DFT results

* CoPt6Mn5 (space group Cmmm): DFT-r2SCAN total magnetic moment per atom 2.0 μ_B/atom
* CrCo2NiN (space group P4/mmm): DFT-r2SCAN total magnetic moment per atom 1.2 μ_B/atom
* CoAu2Al2 (space group I4/mmm): v2-sregTM total magnetic moment per atom 0.4 μ_B/atom
* Nb3Co3Pt2 (space group Pmm2): EV93 total magnetic moment per atom 0.4 μ_B/atom
* MgVO2 (space group C2/m): DFT-PBEsol total magnetic moment per atom 0.0 μ_B/atom
* ScTiFe2C (space group P4/mmm), on the lattice of ScMnFe2C: PBEsol+SOC total magnetic moment per atom 0.0 μ_B/atom
* CuWO3F2 (space group P21/m), at 16 GPa: DFT-r2SCAN total magnetic moment per atom 0.1 μ_B/atom
* BaLaNiRuO6 (space group I-4): mBEEF total magnetic moment per atom 0.5 μ_B/atom
* V2FePt5 (space group P-4m2): DFT (LDA) (remark: doubtful) total magnetic moment per atom 0.1 μ_B/atom
* Ni3Fe (space group I4/mmm), on the lattice of Ni3Al: DFT-PBEsol total magnetic moment per atom 1.1 μ_B/atom [experiment: unstrained Ni3Fe (Cu3Au type, Pm-3m): saturation moment per atom 1.2 μB (ordered, approximate)]
* Mo6Co7 (space group R-3m): optB88-vdW total magnetic moment per atom 0.2 μ_B/atom
* Cs2CrBr6 (space group Fm-3m), +3% uniaxial strain along [110], other dimensions held: MS-B86bl total magnetic moment per atom 0.3 μ_B/atom